| formula | symmetry | system | theory | remark | equilibrium activation energy Q for diffusion via W vacancies in the W-rich limit, measured from its lowest-energy site [eV] | activation energy for W-vacancy-mediated diffusion at equilibrium under C-rich conditions, referenced to the most stable site [eV] |
|---|---|---|---|---|---|---|
| ditungsten carbide (W2C) | P-31m | Li in solid solution, rich limits set by the pure elements or spontaneous vacancies, ignoring other compounds | PBEsol on r2SCAN geometries | the same calculation in r2SCAN missed its lab check | 4.87 | 4.76 |